{"formula": "chalcopyrite AgGaSe₂(110) slab", "sg": "#122", "case": "6.3 Å thick film", "xc": "SevenNet-l3i5 (machine-learned potential)", "surface formation energy [J/m²]": 0.29}
{"formula": "tetragonal barium lead tin oxide (Ba₆PbSnO₂)", "sg": "#123", "xc": "PBE0", "theoretical band gap [eV]": 0.62}